Simulation summary

r²SCAN predicts that Sb_{Bi} in BiRh2La5 (space group Fmmm, orthorhombic) (1 in 4) has a unit cell dimension c of 14.02 angstrom, an average nearest-neighbor distance at the 10-coordinate dopant site of 3.470 angstrom and a relative variation of the volume per atom of -0.549 %.